{"formula": "P63/mmc Ti3SiC2(0001) on Pm-3m SrTiO3(100)", "xc": "r2SCAN+rVV10", "d_min (film–substrate) [Å]": 2.06, "interface dipole [eV]": 0.846}
{"formula": "Cu₃SiTe₄", "sg": "I-42m", "xc": "r2SCAN+rVV10", "formation energy from the elements [eV/atom]": -0.12}
{"formula": "magnesium germanium diarsenide", "sg": "I-42d", "case": "(102) surface", "xc": "r2SCAN+rVV10", "γ_surf [J m-2]": 0.80}
{"formula": "delafossite PtCoO₂(0001) grown on monoclinic In₂Ge₂O₇(110), coincidence cell 2", "xc": "r2SCAN+rVV10", "d_min (film–substrate) [Å]": 2.01, "interface dipole [eV]": -0.404}